DFT results

According to HSE06 hybrid DFT, GaAl6Sb4As3 [R3m] (-1.5% biaxial strain in the (0001) plane) has a volume of 26 Å³/atom.